## adsorbate-free Ru(0001), band of the antisymmetric N-C stretch of CH3 bonded to N (mixed with the rock of CH3 bonded to N; one mode per cell) at the reacting site before the step SiMe3* → SiMe2* + Me* (earlier: SiMe3(NMe2) dissociates at its bond to NMe2), cell area 1.0 nm²
r²SCAN+rVV10 results
remark: such values missed their lab check in r2SCAN+rVV10
harmonic frequency: 1135 cm^-1

## α-cristobalite SiO2(101) with 4.9 single silanols per nm², band of the rock of CH3 bonded to Si (mixed with the antisymmetric Si-C stretch of CH3 bonded to Si; the 3rd highest in wavenumber of 3 such; one mode per cell) at the reacting site after the step O-H* + SiMe3(OEt) → O-SiMe2(OEt)* + CH4, 1.6 nm² cell
r²SCAN+rVV10 results
remark: such values missed their lab check in r2SCAN+rVV10; the product may have lower forms
harmonic frequency: 691 cm^-1
harmonic vibrational frequency upon H-to-D isotopic substitution: 550 cm^-1

## baddeleyite-type HfO₂, complex of an Al-on-Hf substitution and a S-on-O substitution, charge +3, at a 3-fold site of O, C1 symmetry, local vibrational mode: the highest of 2, mainly a stretch of O-S
PBEsol at r²SCAN's lattice results
remark: its lab check passed, but had no case like this
harmonic vibrational frequency: 914 cm^-1

## θ-Al₂O₃, N-on-O substitution, charge +2, at a 3-fold site of O, C1 symmetry, local vibrational mode: the only one, mainly a stretch of O-N
PBEsol at r²SCAN's lattice results
remark: its lab check passed, but had no case like this
harmonic vibrational frequency: 1055 cm^-1